First-principles data

## B1 InN (001) surface, 9.4 Å slab
PET-OMAD-S (machine-learned potential) results
surface formation energy: 0.84 J m-2

## cesium iodide (CsI) (Fm-3m), (001) face, 11.4 Å slab
PBEsol results
mean distance to the closest neighbouring atom: 3.795 Å
film thickness measured between the outermost atomic centers: 7.624 Å
shortest nearest-neighbor distance: 3.778 Å

## α-cristobalite-like CO₂ (100) surface, 8.2 Å slab
PBE results
surface formation energy: -0.75 J m-2

## HfTi3N4 (Cmmm), neutral N vacancy (next to 1 Hf and 5 Ti), 32-atom cell, from the pure elements
LAK results
remark: doubtful: it includes the strain energy of another functional's geometry
energy of formation: 3.03 eV

## barium cobalt arsenide (BaCo₂As₂) (I4/mmm), (101) face, 11.0 Å slab
PBE results
remark: doubtful
net magnetic moment μ: 0.00 μB/atom

## ordered GaTe₀.₅Se₀.₅ (Cm), ultrathin sheet, 1L
LDA results
remark: doubtful
E_vac − E_VBM: 4.97 eV

## Co-Fe compound CoFe, (001) surface slab, ≈8-Å-thick layer, film plane {110} in the underlying cubic frame, outermost Fe exchanged for Mn
PBEsol results
mean distance to the closest neighbouring atom: 2.372 Å
distance between the outermost atomic planes: 6.178 Å
nearest-neighbor distance between a substituted site and the rest of the film: 2.428 Å

## WGeSi (I4mm)
PBE results
a: 3.286 Å
length of lattice vector c: 8.081 Å
crystallographic density Dx: 10.83 g/cm³
mean distance to the closest neighbouring atom: 2.647 Å
shortest nearest-neighbor distance: 2.645 Å

## ordered Mg₀.₂₅Zn₀.₇₅O (11-20) surface (P3m1), 6.5 Å slab
PET-OMat-S+D3(BJ) (machine-learned potential) results
surface formation energy: 1.32 J m-2

## Al₃In₃SbP₂As₃ (P31m)
PBEsol results
a: 7.176 Å
length of lattice vector c: 6.829 Å
crystallographic density Dx: 4.546 g/cm³
mean distance to the closest neighbouring atom: 2.490 Å
shortest nearest-neighbor distance: 2.417 Å

## vanadium cobalt nickel silicide (V₂CoNiSi₂) (R3m)
PBEsol results
a: 3.811 Å
length of lattice vector c: 18.67 Å

## Pd₆GeSi₂ (10-10) surface (P-62m), 11.3 Å slab
r2SCAN results
remark: doubtful
work function φ: 4.69 eV

## ordered ZnS₀.₅Se₀.₅ (P3m1)
HSE06@PBE results
computed Eg^dir: 2.646 eV

## Ti-Al compound TiAl (Pmmm), (110) face, 7.1 Å slab
PBEsol results
work function φ: 4.33 eV

## cobalt nickel boride (CoNiB) (Fmmm), -2.4% biaxial strain in the (100) plane, {001} in the parent tetragonal cell
MS2 results
density of states N(E) averaged over approximately EF ± 0.4 eV: 0.544 states/eV per atom
spin polarization near EF: -26.03 %
largest on-site spin moment: 1.196 Bohr magnetons

## LiNiO2 (I41/amd)
PBE results
a: 4.005 Å
length of lattice vector c: 8.346 Å
crystallographic density Dx: 4.844 g/cm³
mean distance to the closest neighbouring atom: 1.923 Å
shortest nearest-neighbor distance: 1.893 Å
observed: LiNiO2 (rhombohedral CsCl2I type, R-3m): density = 4.81 g/cm³